Task: estimate the r²SCAN result for Hf₃AuC (Cmcm).
Answer: imaginary part of the interband dielectric function at 0.5 eV 45, imaginary part of the interband dielectric function at 0.75 eV 40, imaginary part of the interband dielectric function at 1 eV 27, imaginary part of the interband dielectric function at 1.25 eV 27, imaginary part of the interband dielectric function at 1.5 eV 24 and imaginary part of the interband dielectric function at 2 eV 17

Q: What does r²SCAN give for KPt5 (P6/mmm)?
A: The reflectance at a wavelength of 450 nm is 62 %, the reflectance at a wavelength of 550 nm is 63 %, the reflectance at a wavelength of 633 nm is 66 % and the reflectance at a wavelength of 650 nm is 66 %.